Computed values

| Compound | Case | Functional | Remark | Result |
|---|---|---|---|---|
| aqueous cleavage of the Si-H bond of Si(OSiH3)3-H (a cluster model of silicon's native oxide) by F⁻ with NH4⁺ | associative reaction path, 1 M etchant as a preformed complex, 3 added explicit waters | PBE0-D3(BJ)/SMD//B3LYP-D4 | this method missed its lab check; B3LYP-D4 and ωB97M-V disagree, so the saddle may be misplaced | Gibbs energy barrier at 25 °C (largest rise from the reactants or any minimum reached first) 72.3 kJ/mol; log10 of the Eyring rate per bond in s⁻¹ (25 °C, 1 mol/L of preassociated etchant) 0.1 |
| reaction of the Ga2O3 model cluster Ga(OH)2(H2O)-OGa(OH)2(H2O) with two molecules of HF in water that breaks the Ga–O bond | 3 additional explicit water molecules, 1 M preassociated etchant, incoming ligand binds to the metal first | PBE0-D3(BJ)/SMD//B3LYP-D4 | this method missed its lab check; the metal has fewer neighbors than in many solids, so may react far more easily than its film; the metal may hold too few waters; ωB97M-V's barriers on metals are below measured ones; forms with a further bridge, which can be much lower, were left out | Gibbs energy barrier at 25 °C (largest rise from the reactants or any minimum reached first) 42.0 kJ/mol; log10 of the Eyring rate per bond in s⁻¹ (25 °C, 1 mol/L of preassociated etchant) 5.4 |
| hafnium silicate model compound Si(OH)3-OHf(OH)3 undergoing Si–O cleavage by HF2⁻ in aqueous medium | explicit solvation by 3 further H2O, 1 mol dm⁻³ etchant, by an associative mechanism | LC-ωPBE-D3(BJ)/SMD//B3LYP-D4 | this method missed its lab check; the metal has fewer neighbors than in many solids, so may react far more easily than its film; the metal may hold too few waters; forms with a further bridge, which can be much lower, were left out | Gibbs energy barrier at 25 °C (largest rise from the reactants or any minimum reached first) 56.8 kJ/mol; log10 of the Eyring rate per bond in s⁻¹ (25 °C, 1 mol/L of etchant) 2.8 |
| HO2⁻-mediated Si–H bond oxidation of the SiGe model cluster SiH2(GeH3)–H in aqueous solution | 1 M etchant, +3 explicit H2O, multi-step oxidation | r2SCAN-D4/SMD//B3LYP-D4 | this method missed its lab check | Gibbs energy barrier at 25 °C (largest rise from the reactants or any minimum reached first) 37.8 kJ/mol; log10 of the Eyring rate per bond in s⁻¹ (25 °C, 1 mol/L of etchant) 6.2 |
| wet-etch step in which aqueous HF breaks the Si-N bond of SiH2(NH2)-NHSiH3 (a cluster representing high-hydrogen-content nitride or polysilazane) | explicit solvation by 3 further H2O, 1 mol dm⁻³ etchant, by an associative mechanism | ωB97M-V/C-PCM//B3LYP-D4 | this method missed its lab check; probably overstates the barrier, as another protonated group would leave first; ωB97M-V's Si-N barriers are far below those from measured etch rates | Gibbs energy barrier at 25 °C (largest rise from the reactants or any minimum reached first) 63.2 kJ/mol; log10 of the Eyring rate per bond in s⁻¹ (25 °C, 1 mol/L of etchant) 1.7 |
| Si–O bond scission in aqueous Si(OH)F2-OSiH3, a molecular model of SiO2, by H2O with the aid of HF | with 3 extra explicit water molecules and 1 M etchant, via an associative route other than the lowest route identified | DLPNO-CCSD(T)/CBS//B3LYP-D4 plus ωB97M-V/SMD solvation | this method missed its lab check | Gibbs energy barrier at 25 °C (largest rise from the reactants or any minimum reached first) 65.1 kJ/mol |
| acidic Si–O hydrolysis (cluster: Si(OH)2F-OSi(OH)3, model for: SiO2, etchant: aq. H3O⁺) | explicit solvation by 3 further H2O, 1 mol dm⁻³ etchant, by an associative mechanism | ωB97M-V/SMD//B3LYP-D4 | this method missed its lab check; probably too high, as the hydronium must stay beside the bond | Gibbs energy barrier at 25 °C (largest rise from the reactants or any minimum reached first) 80.8 kJ/mol; log10 of the Eyring rate per bond in s⁻¹ (25 °C, 1 mol/L of etchant) -1.4; log10 of the second-order Eyring rate constant per bond in L mol⁻¹ s⁻¹ (25 °C, dilute limit) -1.4 |
| aqueous silicon nitride etch step in which water breaks the Si-N bond of the model cluster Si(NH2)3-NHSiH3 with the help of ethylene diamine | explicit solvation by 3 further H2O, 1 mol dm⁻³ etchant, by an associative mechanism | LC-ωPBE-D3(BJ)/SMD//B3LYP-D4 | this method missed its lab check; probably overstates the barrier, as another protonated group would leave first; ωB97M-V's Si-N barriers are far below those from measured etch rates | Gibbs energy barrier at 25 °C (largest rise from the reactants or any minimum reached first) 65.5 kJ/mol; log10 of the Eyring rate per bond in s⁻¹ (25 °C, 1 mol/L of etchant) 1.3 |